Computed values

1. Ti2Ta3V3O16 in P1: r²SCAN frequency of the lowest-lying optic mode at the zone centre 78 cm-1
2. V2Mo6MnFe in R3m, (01-12) surface: r²SCAN surface energy per unit area 2.89 J/m2
3. Na2TlW2Mo2O12 in P42/nnm: r²SCAN magnetic moment per atom 0.00 μ_B/atom
4. CaAl2Se4 in Cccm: r2SCAN+rVV10 magnetic moment per atom 0.00 μ_B/atom